DFT results

1. the aqueous conversion of [Sn(OH)(H2O)3]⁺ (distorted seesaw, singlet) to [Sn(OH)(H2O)4]⁺ (square pyramidal, singlet), balanced by liquid water: LC-ωPBE-D3(BJ)/SMD//B3LYP-D4 with no outer waters (remark: not checked against measurements) standard-state Gibbs free energy change (25 °C) 13.6 kJ/mol